Calculated properties

Formula, Space group, Theory, Remark, Maximum magnetic moment on an individual atom [μ_B], μ0M [T], abs(P(EF)) [%], Energetic preference for ferromagnetism over the lowest-lying alternative ordering [meV per magnetic atom]
NdMn6GaGe5, Amm2, r2SCAN, 4f moments left out, 3.50, 0.00, 0.0, -66